First-principles data

Task: estimate the r²SCAN result for NbN (niobium(III) nitride) (Fm-3m) ((111) equi-biaxial tensile straining with free Poisson relaxation perpendicular to the plane) (remark: in r2SCAN the structure is unstable, or nearly so, even before it's strained).
Answer: average biaxial true stress at 12% equibiaxial strain 34.7 GPa, average biaxial true stress at 12.9% equibiaxial strain 35.1 GPa, average biaxial true stress at 14% equibiaxial strain 34.6 GPa and average biaxial true stress at 16% equibiaxial strain 18.3 GPa

Q: What does GGA-PBEsol give for CoAl (cobalt monoaluminide) (Pm-3m) ((100) equi-biaxial tensile straining with free Poisson relaxation perpendicular to the plane) (remark: past the first instability in r2SCAN)?
A: The average biaxial true stress at 6% equibiaxial strain is 17.6 GPa, the average biaxial true stress at 8% equibiaxial strain is 21.9 GPa, the average biaxial true stress at 10% equibiaxial strain is 25.4 GPa, the average biaxial true stress at 12% equibiaxial strain is 28.2 GPa, the average biaxial true stress at 14% equibiaxial strain is 30.2 GPa and the average biaxial true stress at 16% equibiaxial strain is 31.4 GPa.

Task: estimate the GGA-PBEsol result for NbAl3 (I4/mmm) (D022 structure, in biaxial tension in (110), equal strains in the plane, free along its normal) (remark: past the first instability in r2SCAN).
Answer: average biaxial true stress at 14% equibiaxial strain 23.6 GPa, average biaxial true stress at 16% equibiaxial strain 24.2 GPa, average biaxial true stress at 18% equibiaxial strain 24.5 GPa, average biaxial true stress at 20% equibiaxial strain 24.5 GPa, average biaxial true stress at 22% equibiaxial strain 24.2 GPa and average biaxial true stress at 24% equibiaxial strain 23.8 GPa

Task: estimate the r²SCAN result for TiAl (titanium monoaluminide) (P4/mmm) (L1_0 structure, equibiaxial tension in the (110) plane, stress-free along the normal).
Answer: average biaxial true stress at 0.8% equibiaxial strain 1.83 GPa, average biaxial true stress at 2% equibiaxial strain 4.46 GPa and average biaxial true stress at 4% equibiaxial strain 8.48 GPa

Q: What does r²SCAN give for LiNbO3 (lithium metaniobate) (R3c) (isostructural with LiNbO3, stretched biaxially to equal strains in the (11-20) plane, thickness free to change)?
A: The average biaxial true stress at 0.8% equibiaxial strain is 1.94 GPa, the average biaxial true stress at 2% equibiaxial strain is 4.62 GPa, the average biaxial true stress at 4% equibiaxial strain is 8.28 GPa and the average biaxial true stress at 6% equibiaxial strain is 10.8 GPa.

Task: estimate the GGA-PBEsol result for BAs (boron monoarsenide) (F-43m) ((100) equi-biaxial tensile straining with free Poisson relaxation perpendicular to the plane).
Answer: average biaxial true stress at 0.8% equibiaxial strain 2.44 GPa, average biaxial true stress at 2% equibiaxial strain 5.80 GPa, average biaxial true stress at 4% equibiaxial strain 10.8 GPa, average biaxial true stress at 6% equibiaxial strain 15.0 GPa, average biaxial true stress at 8% equibiaxial strain 18.4 GPa and average biaxial true stress at 10% equibiaxial strain 21.2 GPa